Simulation summary

NbW2CoAl2 (space group Pmma)
functional: AM05
density of states within about 0.4 eV of the Fermi energy: 0.818 states/eV per atom

Cu2MgS2SeSiTe (space group Cc)
functional: r2SCAN
density of states within about 0.4 eV of the Fermi energy: 0.380 states/eV per atom

C8HfMo2TaZr4 (space group C2/m), +2% equibiaxial strain in (001)
functional: PBEsol
density of states within about 0.4 eV of the Fermi energy: 0.351 states/eV per atom
E_strained − E_unstrained: 15.49 meV atom⁻¹
half-trace of the in-plane stress tensor (compression negative): 10.48 GPa

Ti3Ni4 (space group R-3), at 9 GPa
functional: PBEsol
density of states within about 0.4 eV of the Fermi energy: 0.864 states/eV per atom

WHf3O8 (space group Immm)
functional: v2-sregTM
density of states within about 0.4 eV of the Fermi energy: 0.511 states/eV per atom

ordered HfSe1.75Te0.25 (space group P3m1), in the Pt4Se7Te lattice
functional: HSE06+D3(BJ)
density of states within about 0.4 eV of the Fermi energy: 0.135 states/eV per atom

FePt2 (space group I41/amd), NSP calculation
functional: r2SCAN
density of states within about 0.4 eV of the Fermi energy: 1.761 states/eV per atom
total energy with respect to the ferromagnetically initialised solution: 1757 meV per Fe atom

GeSc2Te (space group P63/mmc)
functional: PBEsol
density of states within about 0.4 eV of the Fermi energy: 0.307 states/eV per atom

BMn2 (space group Fddd)
functional: r²SCAN-L
density of states within about 0.4 eV of the Fermi energy: 0.997 states/eV per atom

SnTe4Ti (space group Cmc21)
functional: rev-vdW-DF2
density of states within about 0.4 eV of the Fermi energy: 0.315 states/eV per atom

CuGdMg2 (space group I4/mmm)
functional: r2SCAN
density of states within about 0.4 eV of the Fermi energy: 0.450 states/eV per atom
isotropic shear modulus μ (Hill approximation): 16.79 GPa
E_VRH: 45.33 GPa
highest zone-center phonon frequency of the computed cell: 254.6 cm⁻¹
highest spin moment of any atom: 7.401 μB
Poisson's ratio (Voigt–Reuss–Hill average): 0.349

ordered Hf1.5Zr0.5O (space group C2/m)
functional: LDA
density of states within about 0.4 eV of the Fermi energy: 0.422 states/eV per atom